DFT results

r2SCANh gives ordered Hg₀.₈Zn₀.₂Se (R3m) a density of 7.51 g/cm3 and an energy above the convex hull of competing phases of 20 meV atom⁻¹.

r²SCAN gives Sc3TeS (P21/m) a density of 4.61 g/cm3, an energy above the convex hull of competing phases of 94 meV atom⁻¹, an E_coh per atom of 4.77 eV per atom and a DOS at the Fermi level of 0.65 per eV per atom.

r²SCAN predicts that CuGa₅Se₈ (C2) has a density of 5.20 g/cm3, an energy above the convex hull of competing phases of 3 meV atom⁻¹ and an E_coh per atom of 3.40 eV per atom.

rev-vdW-DF2 predicts that ZrNb₂Te₆ (P3̄1m) has a density of 7.05 g/cm3, an energy above the convex hull of competing phases of 45 meV atom⁻¹ and a DOS at the Fermi level of 0.66 per eV per atom.

r2SCAN+rVV10 predicts that PdAu₂Te₆ (P3̄1m) has a density of 9.22 g/cm3, an energy above the convex hull of competing phases of 7 meV atom⁻¹, an E_coh per atom of 3.17 eV per atom and a DOS at the Fermi level of 0.51 per eV per atom.

r²SCAN gives BaZnBiAs (I4/mmm) a density of 7.05 g/cm3, an energy above the convex hull of competing phases of 42 meV atom⁻¹, an E_coh per atom of 2.95 eV per atom and a DOS at the Fermi level of 0.12 per eV per atom.

r2SCAN+rVV10 predicts that Cu₂MgSn₃S₈ (R3̄m) has a density of 4.52 g/cm3, an energy above the convex hull of competing phases of -24 meV atom⁻¹ and an E_coh per atom of 3.90 eV per atom. In experiments on Cu2MgSn3S8 (cubic, Fd-3m), the density is 4.49 g/cm³ (powder, calculated from lattice parameters, X-ray).

r2SCAN+rVV10 gives Ba₇Bi₄O (C2/m) a density of 5.74 g/cm3, an energy above the convex hull of competing phases of 110 meV atom⁻¹ and an E_coh per atom of 3.77 eV per atom.

r²SCAN gives Ca₂AlTiO₅ (Ima2) a density of 3.56 g/cm3, an energy above the convex hull of competing phases of 30 meV atom⁻¹, an E_coh per atom of 6.21 eV per atom and a DOS at the Fermi level of 0.15 per eV per atom.

r2SCAN+rVV10 predicts that CaAu₂In (Fm3̄m) has a density of 10.93 g/cm3, an E_coh per atom of 3.75 eV per atom and a DOS at the Fermi level of 0.35 per eV per atom.

r²SCAN predicts that V₅GeSi₂ (I4/mcm) has a density of 6.01 g/cm3, an energy above the convex hull of competing phases of 32 meV atom⁻¹, an E_coh per atom of 5.09 eV per atom and a DOS at the Fermi level of 0.54 per eV per atom.

r²SCAN gives Sr2Hf3S8 (C2/m) a density of 4.83 g/cm3, an energy above the convex hull of competing phases of 13 meV atom⁻¹ and an E_coh per atom of 5.58 eV per atom.

r²SCAN gives Ni₅SiB (P4/nbm) a density of 8.00 g/cm3, an energy above the convex hull of competing phases of 27 meV atom⁻¹, an E_coh per atom of 5.22 eV per atom and a DOS at the Fermi level of 0.59 per eV per atom.

r²SCAN gives Ti₂Ge (I4/mcm) a density of 5.77 g/cm3, an energy above the convex hull of competing phases of 60 meV atom⁻¹, an E_coh per atom of 5.03 eV per atom and a DOS at the Fermi level of 0.43 per eV per atom.

r²SCAN predicts that Pd₂TlPb₃ (Fmm2) has a density of 12.34 g/cm3, an energy above the convex hull of competing phases of 7 meV atom⁻¹, an E_coh per atom of 3.32 eV per atom and a DOS at the Fermi level of 0.41 per eV per atom.

rev-vdW-DF2 predicts that YGaI (P3̄m1) has a density of 5.54 g/cm3, an energy above the convex hull of competing phases of -62 meV atom⁻¹ and a DOS at the Fermi level of 0.22 per eV per atom.

r2SCAN+rVV10 predicts that CsGaP (Immm) has a density of 4.03 g/cm3, an energy above the convex hull of competing phases of 43 meV atom⁻¹ and an E_coh per atom of 2.95 eV per atom.

r²SCAN gives ordered Sc₀.₅Al₀.₅N (Pna2₁) a density of 3.42 g/cm3, an energy above the convex hull of competing phases of 177 meV atom⁻¹ and an E_coh per atom of 6.03 eV per atom.

r2SCAN+rVV10 gives HfPt₂ (Cmcm) a density of 18.53 g/cm3, an energy above the convex hull of competing phases of 66 meV atom⁻¹, an E_coh per atom of 7.42 eV per atom and a DOS at the Fermi level of 0.55 per eV per atom.

r2SCAN+rVV10 gives monoclinic zinc molybdenum oxide a density of 5.79 g/cm3, an energy above the convex hull of competing phases of -60 meV atom⁻¹ and an E_coh per atom of 5.21 eV per atom. Measurements on ZnMoO4 (P-1) find a density of 4.34 g/cm³.

r2SCAN+rVV10 gives ordered Cd₀.₈Zn₀.₂Te (I4̄) a density of 5.76 g/cm3, an energy above the convex hull of competing phases of 2 meV atom⁻¹ and an E_coh per atom of 2.45 eV per atom.

r2SCAN+rVV10 gives SrBiO₂Cl (Cmcm) a density of 6.17 g/cm3, an energy above the convex hull of competing phases of -55 meV atom⁻¹ and an E_coh per atom of 4.57 eV per atom.

r2SCAN+rVV10 predicts that LaNiI (P3̄m1) has a density of 6.12 g/cm3, an energy above the convex hull of competing phases of 31 meV atom⁻¹ and an E_coh per atom of 4.49 eV per atom.

r2SCAN+rVV10 predicts that Sr₂AgCd (Amm2) has a density of 4.98 g/cm3, an energy above the convex hull of competing phases of 21 meV atom⁻¹, an E_coh per atom of 2.37 eV per atom and a DOS at the Fermi level of 0.69 per eV per atom.

r2SCAN+rVV10 predicts that cubic gallium(III) phosphide has a density of 4.16 g/cm3, an energy above the convex hull of competing phases of -438 meV atom⁻¹ and an E_coh per atom of 3.80 eV per atom. As measured, it has a density of 4130 kg/m³ (cubic -43m) and a cohesive energy of 3.51 eV per atom (zincblende).

r2SCAN+rVV10 gives LaSb₃Se₆ (P2₁/m) a density of 5.64 g/cm3, an energy above the convex hull of competing phases of 10 meV atom⁻¹ and an E_coh per atom of 3.68 eV per atom.

r2SCAN+U predicts that Ba16CoSc7Mo8O48 (Fmmm) has a density of 6.21 g/cm3 and an energy above the convex hull of competing phases of -1 meV atom⁻¹.

r²SCAN gives NbMo₃B₄ (Amm2) a density of 8.33 g/cm3, an energy above the convex hull of competing phases of 7 meV atom⁻¹, an E_coh per atom of 6.59 eV per atom and a DOS at the Fermi level of 0.38 per eV per atom.

r²SCAN gives KCu4As2 (R-3m) a density of 5.91 g/cm3, an energy above the convex hull of competing phases of -19 meV atom⁻¹, an E_coh per atom of 3.39 eV per atom and a DOS at the Fermi level of 0.27 per eV per atom.

r²SCAN predicts that BiCu₂O₄ (I4₁/a) has a density of 8.19 g/cm3, an energy above the convex hull of competing phases of -21 meV atom⁻¹ and an E_coh per atom of 4.00 eV per atom.

r²SCAN gives Ag₃NiO₆ (P2/m) a density of 7.10 g/cm3, an energy above the convex hull of competing phases of 162 meV atom⁻¹, an E_coh per atom of 3.26 eV per atom and a DOS at the Fermi level of 0.31 per eV per atom.

r²SCAN gives K₃I₂Br (P3̄m1) a density of 3.00 g/cm3, an energy above the convex hull of competing phases of 6 meV atom⁻¹ and an E_coh per atom of 2.86 eV per atom.